Calculated properties

When tetragonal ordered Mg0.5Cd0.5Sc [P4/mmm, no. 123] (at the lattice parameters of MgSc2In) is calculated with r²SCAN, the mean distance to the nearest neighbour is 3.135 Å and the mean distance from the Cd site to its 12 nearest neighbours is 3.168 Å.
We ran r²SCAN on YTiCu [P4/nmm] (on the lattice of YScCu) and found that its mean distance to the nearest neighbour is 2.727 Å and its mean distance from the Ti site to its 4 nearest neighbours is 2.628 Å.
When rhombohedral LiNaCsP [R3m, no. 160] (at the lattice parameters of CsNaLiAs) is calculated with HSE06, the mean distance to the nearest neighbour is 2.957 Å and the mean distance from the P site to its 6 nearest neighbours is 2.815 Å.
We ran r²SCAN on cubic SnSrNaK [F-43m, no. 216] (at the lattice parameters of KNaCaSn) and found that its mean distance to the nearest neighbour is 3.416 Å and its mean distance from the Sr site to its 8 nearest neighbours is 3.416 Å.